Computed values

Measurements on Sb2Se3 (Pnma) find a smallest direct gap of 1.17 eV (orthorhombic, 298 K). At the HSE06 hybrid DFT level, orthorhombic Sb2Se3 (space group No. 62) shows a theoretical smallest direct gap of 1.419 eV and a median energy of the optical transitions of 3.260 eV. According to r2SCAN meta-GGA, Sr4Ag3Sn (space group No. 25) (+1% biaxial strain in the (001) plane) has a longest distance from Sn to its first shell of neighbours of 2.952 Å and a strain normal to the (001) plane of -0.889 %. According to GGA-PBEsol, BaCo2As2 (space group No. 139) has a volume of 18.7 Å³/atom. According to r2SCAN meta-GGA, W2MnPtNi2 (space group No. 99) has a net moment of 0.00 μB/atom. According to GGA-PBEsol, Ga2Al4AsBi5 (space group P3m1) has an energy of formation of 0.04 eV/atom. According to HSE06 hybrid DFT, Hg4P2BrCl (space group I-4) has a theoretical smallest direct gap of 1.596 eV. At the N12 level, NbP2 (space group C2/m) shows a volume of 15.1 Å³/atom. At the HSE06+D3 level, GeH2Br2 (space group No. 15) shows a theoretical smallest direct gap of 5.596 eV and a hole mass (harmonic mean over directions) of 3.150 m_e. Measurements on Ni2Al3 (δ, P-3m1) find a formation enthalpy of -283 kJ/mol (298 K). At the rev-vdW-DF2 level, Ni2Al3 (space group No. 139) shows an energy of formation of -0.52 eV/atom. According to v2-sregTM, FeIrCuZn (space group No. 216) has a mean Fermi velocity of 3.343 10⁵ m/s, a spin polarisation near the Fermi level of -53.63 % and a largest spin moment on one atom of 2.872 μB. At the r2SCAN meta-GGA level, Cs4Au2AsP (space group No. 38) shows a mean electron mass of 0.42 m_e. At the GGA-PBEsol level, W3Se2Te4 (space group No. 156) (+1.6% uniaxial strain along [1-100]) shows a mean electron mass of 0.43 m_e. At the AM05 level, ZnLa2C2 (space group No. 139) shows a density of states within about 0.2 eV of the Fermi level of 0.307 states/eV per atom. According to BLYP, Pb3SnSe2Te2 (space group No. 123) (-0.75% uniaxial strain along [110]) has a theoretical smallest direct gap of 0.197 eV. At the r2SCAN meta-GGA level, Mg2CdHgTe4 (space group No. 82) shows a mean electron mass of 0.15 m_e. At the CHGNet 0.3.0 (machine-learned potential) level, CdGd3O (space group No. 166) (-3% uniaxial strain along [0001]) shows an energy relative to the unstrained cell of 3.696 meV/atom and a uniaxial stress, positive in tension of -1.649 GPa. At the r2SCAN meta-GGA level, NbP6O12 (space group No. 148) shows a density of 2.693 g/cm³, a mean distance to the nearest neighbour of 1.632 Å, a lattice constant a of 10.40 Å, a lattice constant c of 9.302 Å and a mean distance from the P site to its 7 nearest neighbours of 2.455 Å. At the MS-PBEl level, In3GaTeS3 (space group No. 6) (remark: doubtful: it includes the strain energy of another functional's geometry) shows an energy of formation of -0.39 eV/atom. According to DFT-LDA, TiGa3 (space group No. 221) has a density of states within about 0.2 eV of the Fermi level of 0.578 states/eV per atom and a mean Fermi velocity of 5.287 10⁵ m/s. According to PBEsol+U, Ca2TiO4 (space group No. 139) has a theoretical smallest direct gap of 2.755 eV. At the r2SCAN meta-GGA level, MgCdZn4O6 (space group No. 143) (+3% biaxial strain in the (0001) plane) shows an energy relative to the unstrained cell of 12.50 meV/atom and a mean in-plane stress, positive in tension of 5.203 GPa. At the HSE06 hybrid DFT level, Ti3Si5Ge (space group No. 5) (-2.25% uniaxial strain along [100], other dimensions held) shows a theoretical band gap of 0.00 eV. At the r2SCAN meta-GGA level, CaMg2Hg3O6 (space group No. 12) (remark: doubtful) shows a mean electron mass of 0.51 m_e. According to AM05, Ag2InAsS4 (space group No. 39) (remark: doubtful: it includes the strain energy of another functional's geometry) has an energy relative to the I-4 order of -18.78 meV/atom.